[MACE-MPA-0 (machine-learned potential)] CaMgTi2P4 in P4/mmm, no. 123: formation enthalpy = -0.73 eV per atom
[PBE] cubic BaTiO3 in Pm-3m: formation enthalpy = -3.06 eV per atom; vs measured: BaTiO3 (P4mm): formation enthalpy -1659.8 kJ/mol, or -3.4405 eV/atom (298 K)
[vdW-DF-cx] TiSiCSn in Pmm2, no. 25: formation enthalpy = 0.45 eV per atom
[PBEsol] pyrochlore Lu2Zr2O7 in Fd-3m, no. 227: formation enthalpy = -3.51 eV per atom
[PBEsol] ZnSiSe3, nanosheet: formation enthalpy = -0.29 eV per atom
[LDA] SrSnTi2O6 in P4/mmm, no. 123 (remark: doubtful: it includes the strain energy of another functional's geometry): formation enthalpy = -3.15 eV per atom
[PBE+U] CsSr2V3O10 in P4/mmm, no. 123: formation enthalpy = -2.66 eV per atom
[PBEsol] MoPtSi in I4mm, no. 107: formation enthalpy = -0.29 eV per atom
[LAK] ordered Ta0.125Nb0.875P in P2/m, no. 10 (remark: doubtful: it includes the strain energy of another functional's geometry): formation enthalpy = -0.61 eV per atom
[PBEsol] CsLiNb2Se6 in R32, no. 155: formation enthalpy = -0.73 eV per atom
[PBE] Mo6GaBi in Pm-3, no. 200: formation enthalpy = 0.19 eV per atom
[PBE+D3] ordered In0.5Ga0.5S, nanosheet: formation enthalpy = -0.61 eV per atom
[LDA] AuSn8Sb in C222 (remark: doubtful: it includes the strain energy of another functional's geometry): formation enthalpy = 0.00 eV per atom
[PBE] Cd5S2Se2Te in I4mm, no. 107 (remark: doubtful: it includes the strain energy of another functional's geometry): formation enthalpy = -0.45 eV per atom
[PBEsol] Ta2NbSi6 in C222, no. 21 (remark: doubtful: it includes the strain energy of another functional's geometry): formation enthalpy = -0.60 eV per atom
[LAK] BaZrPb2O7 in Imma, no. 74 (remark: doubtful: it includes the strain energy of another functional's geometry): formation enthalpy = -2.09 eV per atom
[SevenNet-0 (machine-learned potential)] Y4ZnAs4O in P-43m: formation enthalpy = -1.50 eV per atom
[PBEsol] dibarium nitride in R-3m, no. 166 (remark: doubtful): formation enthalpy = -0.53 eV per atom
[PET-OMat-S (machine-learned potential)] Pb2HfNbS6 in Pmm2, no. 25: formation enthalpy = -0.82 eV per atom
[PBEsol] Sn2CGe in P-4m2, no. 115: formation enthalpy = 0.63 eV per atom
[PBEsol] scandium orthotantalate in P21, no. 4: formation enthalpy = -3.28 eV per atom
[PBEsol] Cd2SSe in P3m1: formation enthalpy = -0.60 eV per atom
[PET-OMat-S (machine-learned potential)] AgRu in P-6m2, no. 187: formation enthalpy = 0.57 eV per atom
[PBEsol] Ti2PdSi3 in C222, no. 21 (remark: doubtful: it includes the strain energy of another functional's geometry): formation enthalpy = -0.54 eV per atom
[PET-OMat-S (machine-learned potential)] BaLi2Se2 in I4/mmm, no. 139: formation enthalpy = -1.55 eV per atom
[LDA] zirconium(IV) oxide in C2/m, no. 12: formation enthalpy = -3.81 eV per atom; vs measured: ZrO2 (α, P21/c): formation enthalpy -1097.5 kJ/mol, or -3.7915 eV/atom (298 K)
[LDA] HfGeW2O10 in Pmm2, no. 25 (remark: doubtful: it includes the strain energy of another functional's geometry): formation enthalpy = -2.50 eV per atom
[LDA] TaIrO4 in Pmmm, no. 47 (remark: doubtful: it includes the strain energy of another functional's geometry): formation enthalpy = -2.10 eV per atom
[rev-vdW-DF2] WTi2ReS8 in Pmm2, no. 25: formation enthalpy = -1.07 eV per atom
[RPBE] AlGaS3 in R3c, no. 161 (remark: doubtful: it includes the strain energy of another functional's geometry): formation enthalpy = -0.65 eV per atom
[LAK] ordered CoGe0.25Si0.75 in Pm, no. 6 (remark: doubtful: it includes the strain energy of another functional's geometry): formation enthalpy = -0.13 eV per atom
[r²SCAN] Ti2C in Fd-3m (remark: doubtful: it includes the strain energy of another functional's geometry): formation enthalpy = -0.78 eV per atom